crystal; space group; method; average QTAIM atomic volume of Sr [Å³]; average QTAIM atomic volume of Ga [Å³]; average QTAIM atomic volume of Ge [Å³]; average QTAIM atomic volume of O [Å³]
SrGa₂GeO₆; C2/c, No. 15; r²SCAN; 16.8; 9.6; 7.9; 16.3